Calculated properties

Task: estimate the r2SCAN, with a core hole result for CaPtSi3 (No. 107) (element: Pt).
Answer: mean Pt 4f7/2 binding energy with a core hole 72.92 eV and range of the Pt 4f7/2 binding energies over the sites 0.00 eV